First-principles data

V(CO3)2 (space group C2/c); r2SCAN+U shifted to the HSE06 gap; n (λ = 589 nm, E at 26° to a) 1.77; n$_b$(589 nm) 1.94; index of refraction at 589 nm for light polarized 43° from the c-axis 2.23
Ca$_3$ZnSc$_3$S$_8$ (space group No. 166); r²SCAN; V/N 20.9 Å^3/atom